## Mn2PtS6 (space group C2/m)
r2SCAN+rVV10 results
vibrational Helmholtz energy A_vib at 50 K: 46 meV atom⁻¹
vibrational Helmholtz energy A_vib at 100 K: 44 meV atom⁻¹
vibrational Helmholtz energy A_vib at 200 K: 32 meV atom⁻¹
vibrational Helmholtz energy A_vib at 298 K: 11 meV atom⁻¹
vibrational Helmholtz energy A_vib at 600 K: -94 meV atom⁻¹
vibrational Helmholtz energy A_vib at 1000 K: -292 meV atom⁻¹

## Al16Pd7Sc6 (space group Fm-3m)
r2SCAN meta-GGA results
vibrational Helmholtz energy A_vib at 50 K: 40 meV atom⁻¹
vibrational Helmholtz energy A_vib at 100 K: 38 meV atom⁻¹
vibrational Helmholtz energy A_vib at 200 K: 24 meV atom⁻¹
vibrational Helmholtz energy A_vib at 298 K: 0.0 meV atom⁻¹
vibrational Helmholtz energy A_vib at 600 K: -115 meV atom⁻¹
vibrational Helmholtz energy A_vib at 1000 K: -326 meV atom⁻¹

## Ba5Nb4O15 (space group P-3m1)
r2SCAN meta-GGA results
vibrational Helmholtz energy A_vib at 50 K: 57 meV atom⁻¹
vibrational Helmholtz energy A_vib at 100 K: 55 meV atom⁻¹
vibrational Helmholtz energy A_vib at 200 K: 43 meV atom⁻¹
vibrational Helmholtz energy A_vib at 298 K: 22 meV atom⁻¹
vibrational Helmholtz energy A_vib at 600 K: -79 meV atom⁻¹
vibrational Helmholtz energy A_vib at 1000 K: -269 meV atom⁻¹

## NiSnO3 (space group R3c)
r2SCAN+U results
vibrational Helmholtz energy A_vib at 50 K: 68 meV atom⁻¹
vibrational Helmholtz energy A_vib at 100 K: 67 meV atom⁻¹
vibrational Helmholtz energy A_vib at 200 K: 59 meV atom⁻¹
vibrational Helmholtz energy A_vib at 298 K: 45 meV atom⁻¹
vibrational Helmholtz energy A_vib at 600 K: -36 meV atom⁻¹
vibrational Helmholtz energy A_vib at 1000 K: -198 meV atom⁻¹

## AlO4VZn (space group Imma)
r2SCAN+U results
vibrational Helmholtz energy A_vib at 50 K: 76 meV atom⁻¹
vibrational Helmholtz energy A_vib at 100 K: 75 meV atom⁻¹
vibrational Helmholtz energy A_vib at 200 K: 69 meV atom⁻¹
vibrational Helmholtz energy A_vib at 298 K: 57 meV atom⁻¹
vibrational Helmholtz energy A_vib at 600 K: -14 meV atom⁻¹
vibrational Helmholtz energy A_vib at 1000 K: -163 meV atom⁻¹

## B3Ba5FO9 (space group Pnma)
r2SCAN meta-GGA results
vibrational Helmholtz energy A_vib at 50 K: 74 meV atom⁻¹
vibrational Helmholtz energy A_vib at 100 K: 71 meV atom⁻¹
vibrational Helmholtz energy A_vib at 200 K: 57 meV atom⁻¹
vibrational Helmholtz energy A_vib at 298 K: 35 meV atom⁻¹
vibrational Helmholtz energy A_vib at 600 K: -66 meV atom⁻¹
vibrational Helmholtz energy A_vib at 1000 K: -253 meV atom⁻¹

## Br3CaK (space group Pnma)
r2SCAN+rVV10 results
vibrational Helmholtz energy A_vib at 50 K: 18 meV atom⁻¹
vibrational Helmholtz energy A_vib at 100 K: 10 meV atom⁻¹
vibrational Helmholtz energy A_vib at 200 K: -20 meV atom⁻¹
vibrational Helmholtz energy A_vib at 298 K: -62 meV atom⁻¹
vibrational Helmholtz energy A_vib at 600 K: -234 meV atom⁻¹
vibrational Helmholtz energy A_vib at 1000 K: -523 meV atom⁻¹

## Ge4Sc5 (space group Pnma)
r2SCAN meta-GGA results
vibrational Helmholtz energy A_vib at 50 K: 32 meV atom⁻¹
vibrational Helmholtz energy A_vib at 100 K: 30 meV atom⁻¹
vibrational Helmholtz energy A_vib at 200 K: 13 meV atom⁻¹
vibrational Helmholtz energy A_vib at 298 K: -15 meV atom⁻¹
vibrational Helmholtz energy A_vib at 600 K: -142 meV atom⁻¹
vibrational Helmholtz energy A_vib at 1000 K: -370 meV atom⁻¹

## AlB4Mn3 (space group Pmmm)
r2SCAN meta-GGA results
vibrational Helmholtz energy A_vib at 50 K: 80 meV atom⁻¹
vibrational Helmholtz energy A_vib at 100 K: 80 meV atom⁻¹
vibrational Helmholtz energy A_vib at 200 K: 74 meV atom⁻¹
vibrational Helmholtz energy A_vib at 298 K: 62 meV atom⁻¹
vibrational Helmholtz energy A_vib at 600 K: -7 meV atom⁻¹
vibrational Helmholtz energy A_vib at 1000 K: -153 meV atom⁻¹

## TaCr2 (space group Fd-3m)
r2SCAN meta-GGA results
vibrational Helmholtz energy A_vib at 50 K: 39 meV atom⁻¹
vibrational Helmholtz energy A_vib at 100 K: 37 meV atom⁻¹
vibrational Helmholtz energy A_vib at 200 K: 23 meV atom⁻¹
vibrational Helmholtz energy A_vib at 298 K: -2 meV atom⁻¹
vibrational Helmholtz energy A_vib at 600 K: -117 meV atom⁻¹
vibrational Helmholtz energy A_vib at 1000 K: -330 meV atom⁻¹

## V4O7F5 (space group P1)
r2SCAN+U results
vibrational Helmholtz energy A_vib at 50 K: 71 meV atom⁻¹
vibrational Helmholtz energy A_vib at 100 K: 70 meV atom⁻¹
vibrational Helmholtz energy A_vib at 200 K: 62 meV atom⁻¹
vibrational Helmholtz energy A_vib at 298 K: 46 meV atom⁻¹
vibrational Helmholtz energy A_vib at 600 K: -38 meV atom⁻¹
vibrational Helmholtz energy A_vib at 1000 K: -203 meV atom⁻¹

## Cl2Hg3Se2 (space group I2_13)
r2SCAN+rVV10 results
vibrational Helmholtz energy A_vib at 50 K: 18 meV atom⁻¹
vibrational Helmholtz energy A_vib at 100 K: 9 meV atom⁻¹
vibrational Helmholtz energy A_vib at 200 K: -23 meV atom⁻¹
vibrational Helmholtz energy A_vib at 298 K: -66 meV atom⁻¹
vibrational Helmholtz energy A_vib at 600 K: -244 meV atom⁻¹
vibrational Helmholtz energy A_vib at 1000 K: -539 meV atom⁻¹

## O3S (space group P2_1/c)
r2SCAN+rVV10 results
vibrational Helmholtz energy A_vib at 50 K: 102 meV atom⁻¹
vibrational Helmholtz energy A_vib at 100 K: 100 meV atom⁻¹
vibrational Helmholtz energy A_vib at 200 K: 91 meV atom⁻¹
vibrational Helmholtz energy A_vib at 298 K: 77 meV atom⁻¹
vibrational Helmholtz energy A_vib at 600 K: 2 meV atom⁻¹
vibrational Helmholtz energy A_vib at 1000 K: -147 meV atom⁻¹

## O3SeZn (space group Pbca)
r2SCAN meta-GGA results
vibrational Helmholtz energy A_vib at 50 K: 65 meV atom⁻¹
vibrational Helmholtz energy A_vib at 100 K: 63 meV atom⁻¹
vibrational Helmholtz energy A_vib at 200 K: 51 meV atom⁻¹
vibrational Helmholtz energy A_vib at 298 K: 32 meV atom⁻¹
vibrational Helmholtz energy A_vib at 600 K: -63 meV atom⁻¹
vibrational Helmholtz energy A_vib at 1000 K: -243 meV atom⁻¹

## AuIn5S8 (space group F-43m)
r2SCAN meta-GGA results
vibrational Helmholtz energy A_vib at 50 K: 33 meV atom⁻¹
vibrational Helmholtz energy A_vib at 100 K: 28 meV atom⁻¹
vibrational Helmholtz energy A_vib at 200 K: 8 meV atom⁻¹
vibrational Helmholtz energy A_vib at 298 K: -23 meV atom⁻¹
vibrational Helmholtz energy A_vib at 600 K: -160 meV atom⁻¹
vibrational Helmholtz energy A_vib at 1000 K: -400 meV atom⁻¹

## MnSe4Zr (space group C2/m)
r2SCAN+rVV10 results
vibrational Helmholtz energy A_vib at 50 K: 27 meV atom⁻¹
vibrational Helmholtz energy A_vib at 100 K: 22 meV atom⁻¹
vibrational Helmholtz energy A_vib at 200 K: 0.0 meV atom⁻¹
vibrational Helmholtz energy A_vib at 298 K: -33 meV atom⁻¹
vibrational Helmholtz energy A_vib at 600 K: -177 meV atom⁻¹
vibrational Helmholtz energy A_vib at 1000 K: -428 meV atom⁻¹

## LiZnPO4·H2O (space group Pna21)
r2SCAN meta-GGA results
vibrational Helmholtz energy A_vib at 50 K: 130 meV atom⁻¹
vibrational Helmholtz energy A_vib at 100 K: 129 meV atom⁻¹
vibrational Helmholtz energy A_vib at 200 K: 121 meV atom⁻¹
vibrational Helmholtz energy A_vib at 298 K: 107 meV atom⁻¹
vibrational Helmholtz energy A_vib at 600 K: 35 meV atom⁻¹
vibrational Helmholtz energy A_vib at 1000 K: -108 meV atom⁻¹

## rhombohedral Ni3Se2
r2SCAN meta-GGA results
vibrational Helmholtz energy A_vib at 50 K: 34 meV atom⁻¹
vibrational Helmholtz energy A_vib at 100 K: 32 meV atom⁻¹
vibrational Helmholtz energy A_vib at 200 K: 16 meV atom⁻¹
vibrational Helmholtz energy A_vib at 298 K: -10 meV atom⁻¹
vibrational Helmholtz energy A_vib at 600 K: -134 meV atom⁻¹
vibrational Helmholtz energy A_vib at 1000 K: -356 meV atom⁻¹

## Sn2(SO4)3 (space group R-3)
r2SCAN+rVV10 results
vibrational Helmholtz energy A_vib at 50 K: 92 meV atom⁻¹
vibrational Helmholtz energy A_vib at 100 K: 90 meV atom⁻¹
vibrational Helmholtz energy A_vib at 200 K: 80 meV atom⁻¹
vibrational Helmholtz energy A_vib at 298 K: 64 meV atom⁻¹
vibrational Helmholtz energy A_vib at 600 K: -16 meV atom⁻¹
vibrational Helmholtz energy A_vib at 1000 K: -174 meV atom⁻¹

## CaLaO6SbSr (space group Pc)
r2SCAN meta-GGA results
vibrational Helmholtz energy A_vib at 50 K: 58 meV atom⁻¹
vibrational Helmholtz energy A_vib at 100 K: 57 meV atom⁻¹
vibrational Helmholtz energy A_vib at 200 K: 46 meV atom⁻¹
vibrational Helmholtz energy A_vib at 298 K: 27 meV atom⁻¹
vibrational Helmholtz energy A_vib at 600 K: -68 meV atom⁻¹
vibrational Helmholtz energy A_vib at 1000 K: -251 meV atom⁻¹

## I3Y (space group R-3)
r2SCAN+rVV10 results
vibrational Helmholtz energy A_vib at 50 K: 14 meV atom⁻¹
vibrational Helmholtz energy A_vib at 100 K: 5 meV atom⁻¹
vibrational Helmholtz energy A_vib at 200 K: -30 meV atom⁻¹
vibrational Helmholtz energy A_vib at 298 K: -76 meV atom⁻¹
vibrational Helmholtz energy A_vib at 600 K: -264 meV atom⁻¹
vibrational Helmholtz energy A_vib at 1000 K: -572 meV atom⁻¹

## Ac3IO4 (space group P4/mmm)
r2SCAN meta-GGA results
vibrational Helmholtz energy A_vib at 50 K: 40 meV atom⁻¹
vibrational Helmholtz energy A_vib at 100 K: 36 meV atom⁻¹
vibrational Helmholtz energy A_vib at 200 K: 17 meV atom⁻¹
vibrational Helmholtz energy A_vib at 298 K: -12 meV atom⁻¹
vibrational Helmholtz energy A_vib at 600 K: -140 meV atom⁻¹
vibrational Helmholtz energy A_vib at 1000 K: -369 meV atom⁻¹

## Ni2O6SrTe (space group R3)
r2SCAN+U results
vibrational Helmholtz energy A_vib at 50 K: 64 meV atom⁻¹
vibrational Helmholtz energy A_vib at 100 K: 63 meV atom⁻¹
vibrational Helmholtz energy A_vib at 200 K: 54 meV atom⁻¹
vibrational Helmholtz energy A_vib at 298 K: 37 meV atom⁻¹
vibrational Helmholtz energy A_vib at 600 K: -51 meV atom⁻¹
vibrational Helmholtz energy A_vib at 1000 K: -223 meV atom⁻¹

## Rb2HgSnTe4 (space group I-42m)
r2SCAN+rVV10 results
vibrational Helmholtz energy A_vib at 50 K: 14 meV atom⁻¹
vibrational Helmholtz energy A_vib at 100 K: 4 meV atom⁻¹
vibrational Helmholtz energy A_vib at 200 K: -31 meV atom⁻¹
vibrational Helmholtz energy A_vib at 298 K: -78 meV atom⁻¹
vibrational Helmholtz energy A_vib at 600 K: -267 meV atom⁻¹
vibrational Helmholtz energy A_vib at 1000 K: -578 meV atom⁻¹